Calculated properties

B3LYP-D4/C-PCM with 12 explicit outer waters gives [Ni(C6H5O3)(H2O)4]+ (solvent: water) (octahedral, triplet, ligand bound by 1 carbonyl O and 1 phenolic O; ligand, in any protonation state: maltolate) a mean bond length from Ni to the ligand's phenolic O of 2.065 Å, a mean bond length from Ni to the ligand's carbonyl O of 2.074 Å, a mean Ni–O(H2O) bond length of 2.113 Å, a number of hydrogen bonds donated to outer-sphere water molecules of 8 and a total number of HBs accepted from the outer solvating waters of 6.